Within r²SCAN + Boltzmann transport with a constant mean free path, D0c Pt$_{3}$Al (r2SCAN structure) (remark: not checked against measurements; the lattice has imaginary phonons at 295 K in one or more functionals) is found to have a transverse orbital magnetoresistance Δρ/ρ at Bλ = 100 T nm (averaged over three axes) of 1.6 %, a transverse orbital magnetoresistance Δρ/ρ at Bλ = 1000 T nm (averaged over three axes) of 33 %, a longitudinal orbital MR ratio [ρ(B) − ρ(0)]/ρ(0) at Bℓ = 100 T nm, three-axis mean of 0.89 % and a longitudinal orbital MR ratio [ρ(B) − ρ(0)]/ρ(0) at Bℓ = 1000 T nm, three-axis mean of 19 %.
Ta$_{3}$Ni$_{2}$Si (Fd$\bar{3}$m) (r2SCAN structure) was studied in r²SCAN + spin-orbit coupling + Boltzmann transport with a constant mean free path (remark: not checked against measurements), where its transverse orbital magnetoresistance Δρ/ρ at Bλ = 100 T nm (averaged over three axes) equals 5.0 %, its transverse orbital magnetoresistance Δρ/ρ at Bλ = 1000 T nm (averaged over three axes) equals 100 %, its longitudinal orbital MR ratio [ρ(B) − ρ(0)]/ρ(0) at Bℓ = 100 T nm, three-axis mean equals 1.9 % and its longitudinal orbital MR ratio [ρ(B) − ρ(0)]/ρ(0) at Bℓ = 1000 T nm, three-axis mean equals 24 %.
ScNiGa$_{2}$ (Cmcm) (r2SCAN structure, axes a < c < b) was studied in PBEsol + Boltzmann transport with a constant mean free path (remark: not checked against measurements), where its transverse orbital magnetoresistance Δρ/ρ at Bλ = 100 T nm (averaged over three axes) equals 1.1 %, its transverse orbital magnetoresistance Δρ/ρ at Bλ = 1000 T nm (averaged over three axes) equals 25 %, its longitudinal orbital MR ratio [ρ(B) − ρ(0)]/ρ(0) at Bℓ = 100 T nm, three-axis mean equals 0.35 % and its longitudinal orbital MR ratio [ρ(B) − ρ(0)]/ρ(0) at Bℓ = 1000 T nm, three-axis mean equals 8.5 %.
Within r²SCAN + Boltzmann transport with a constant mean free path, HfMoSi (Pnma) (r2SCAN structure, axes b < a < c) (remark: not checked against measurements) is found to have a transverse orbital magnetoresistance Δρ/ρ at Bλ = 100 T nm (averaged over three axes) of 2.7 %, a transverse orbital magnetoresistance Δρ/ρ at Bλ = 1000 T nm (averaged over three axes) of 72 %, a longitudinal orbital MR ratio [ρ(B) − ρ(0)]/ρ(0) at Bℓ = 100 T nm, three-axis mean of 1.2 % and a longitudinal orbital MR ratio [ρ(B) − ρ(0)]/ρ(0) at Bℓ = 1000 T nm, three-axis mean of 23 %.
Within HSE06 + Boltzmann transport with a constant mean free path, γ-TiAl (P4/mmm) (r2SCAN structure) (remark: not checked against measurements) is found to have a transverse orbital magnetoresistance Δρ/ρ at Bλ = 100 T nm (averaged over three axes) of 0.61 %, a transverse orbital magnetoresistance Δρ/ρ at Bλ = 1000 T nm (averaged over three axes) of 18 %, a longitudinal orbital MR ratio [ρ(B) − ρ(0)]/ρ(0) at Bℓ = 100 T nm, three-axis mean of 0.41 % and a longitudinal orbital MR ratio [ρ(B) − ρ(0)]/ρ(0) at Bℓ = 1000 T nm, three-axis mean of 11 %.
Within r²SCAN + spin-orbit coupling + Boltzmann transport with a constant mean free path, BaZnGe (P63/mmc) (r2SCAN structure) (remark: not checked against measurements) is found to have a transverse orbital magnetoresistance Δρ/ρ at Bλ = 100 T nm (averaged over three axes) of 2.3 %, a transverse orbital magnetoresistance Δρ/ρ at Bλ = 1000 T nm (averaged over three axes) of 70 %, a longitudinal orbital MR ratio [ρ(B) − ρ(0)]/ρ(0) at Bℓ = 100 T nm, three-axis mean of 0.13 % and a longitudinal orbital MR ratio [ρ(B) − ρ(0)]/ρ(0) at Bℓ = 1000 T nm, three-axis mean of 3.6 %.
HfRe2 (P63/mmc) (r2SCAN structure) was studied in r²SCAN + Boltzmann transport with a constant mean free path (remark: not checked against measurements), where its transverse orbital magnetoresistance Δρ/ρ at Bλ = 100 T nm (averaged over three axes) equals 0.93 %, its transverse orbital magnetoresistance Δρ/ρ at Bλ = 1000 T nm (averaged over three axes) equals 31 %, its longitudinal orbital MR ratio [ρ(B) − ρ(0)]/ρ(0) at Bℓ = 100 T nm, three-axis mean equals 0.29 % and its longitudinal orbital MR ratio [ρ(B) − ρ(0)]/ρ(0) at Bℓ = 1000 T nm, three-axis mean equals 6.0 %.
Nb$_{3}$Se$_{4}$ (P6$_{3}$/m) (r2SCAN structure) was studied in PBEsol + Boltzmann transport with a constant mean free path (remark: not checked against measurements), where its transverse orbital magnetoresistance Δρ/ρ at Bλ = 100 T nm (averaged over three axes) equals 1.8 %, its transverse orbital magnetoresistance Δρ/ρ at Bλ = 1000 T nm (averaged over three axes) equals 68 %, its longitudinal orbital MR ratio [ρ(B) − ρ(0)]/ρ(0) at Bℓ = 100 T nm, three-axis mean equals 0.88 % and its longitudinal orbital MR ratio [ρ(B) − ρ(0)]/ρ(0) at Bℓ = 1000 T nm, three-axis mean equals 29 %.